Crystal, Symmetry, Case, Theory, Remark, Formation energy [eV]
FeNiSnO4, Imma, "neutral iron vacancy (VFe), 28 atoms per supercell, pure elements as reference", HSE, doubtful: it includes the strain energy of another functional's geometry, 3.29
Sr2PtI, P21/m, "neutral strontium vacancy (VSr) (7-fold site), 32 atoms per supercell, pure elements as reference", HSE, doubtful: it includes the strain energy of another functional's geometry, 1.45
Au4Zn3In, P4/mmm, "neutral Zn vacancy (site 2 of 3), 32-atom cell, from the pure elements", HSE, doubtful: it includes the strain energy of another functional's geometry, 0.57
TiV2WSi8, P2, "neutral Si vacancy (site 1 of 8), 36-atom cell, from the pure elements", GGA-PBEsol, -, 1.87
HfZr5C5, P-1, "neutral zirconium vacancy (VZr) (site 1 of 3), 33 atoms per supercell, pure elements as reference", vdW-DF2, doubtful: it includes the strain energy of another functional's geometry, 4.18
Mg4Cu5Zn, P4/mmm, "neutral magnesium vacancy (VMg) (8-fold site), 40 atoms per supercell, pure elements as reference", PET-OMAD-S (machine-learned potential), -, 1.49
spinel magnesium scandium selenide, -, "neutral magnesium interstitial (Mg_i), 28 atoms per supercell, pure elements as reference", MACE-MPA-0 (machine-learned potential), -, 0.18
CaMg5P4, P-3m1, "neutral magnesium vacancy (VMg) (site 1 of 3), 40 atoms per supercell, pure elements as reference", GGA-PBEsol, -, 3.44
B2 zirconium cobalt, Pm-3m, "neutral cobalt vacancy (VCo), 32-site supercell, μ_Zr at the Zr-rich limit", r²SCAN, not the ground state, 0.99
Ba4PBiO, I4mm, "neutral Bi-on-P antisite, 35-atom cell, from the pure elements", vdW-DF, doubtful: it includes the strain energy of another functional's geometry, 0.41
MgAuCu2, P4/mmm, "neutral magnesium antisite on the gold site (MgAu), 32 atoms per supercell, pure elements as reference", r²SCAN+SOC, doubtful: it includes the strain energy of another functional's geometry, 0.92
MgSc2Pd3, P4/mmm, "neutral palladium vacancy (VPd) (next to 4 Mg, 6 Pd and 4 Sc), 24 atoms per supercell, pure elements as reference", r²SCAN+rVV10, doubtful: it includes the strain energy of another functional's geometry, 2.07
W3B, Cmcm, "neutral boron vacancy (VB), 24-site supercell, μ_B at the B-rich limit", BEEF-vdW, doubtful: it includes the strain energy of another functional's geometry, 2.47
In7GaP7Sb, Cm, "neutral In interstitial, 32-atom cell, from the pure elements", GGA-PBEsol, -, 2.55
Hf4AlC3, P63/mmc, "neutral C vacancy (site 1 of 2), 48-atom cell, from the pure elements", GGA-PBEsol, -, 1.92
Fe2CoSnN, P4/mmm, "neutral nitrogen antisite on the tin site (NSn), 30 atoms per supercell, pure elements as reference", GGA-PBEsol, -, 2.68
Ti3Ir2NiInAl2, Amm2, "neutral titanium vacancy (VTi) (site 2 of 2), 27 atoms per supercell, pure elements as reference", GGA-PBEsol, -, 3.18
PtCu8, I4/mmm, "neutral Cu vacancy (next to 11 Cu and 1 Pt), 27-atom cell, Cu-rich", PET-OMat-S (machine-learned potential), -, 1.16
In3GaN4, R-3m, "neutral gallium antisite on the indium site (GaIn) (site 2 of 2), 32 atoms per supercell, pure elements as reference", DFT-LDA, doubtful: it includes the strain energy of another functional's geometry, -0.21
Al3B3P4As2, Cm, "neutral Al vacancy (site 1 of 3), 48-atom cell, from the pure elements", GGA-PBEsol, -, 1.46
Ba2Ga3Si, Fmmm, "neutral gallium vacancy (VGa) (site 1 of 2), 24 atoms per supercell, pure elements as reference", DFT-LDA, doubtful: it includes the strain energy of another functional's geometry, 1.94
SrLaRu2Si2, P4mm, "neutral ruthenium antisite on the lanthanum site (RuLa), 24 atoms per supercell, pure elements as reference", r²SCAN, -, 4.03
FrYO2, P63/mmc, "neutral O interstitial, 32-atom cell, from the pure elements", r²SCAN, -, 2.18
KP2BiSe6, P21, "neutral Bi-on-Se antisite (site 5 of 6), 40-atom cell, from the pure elements", GGA-PBEsol, -, 1.45